Formula & Space group & System & Method & Surface energy σ [J m⁻²] \\
\hline
Sc₂O₃ & R3̄, No. 148 & (112̄0) facet, thickness t = 5.4 Å & PBEsol & 1.30 \\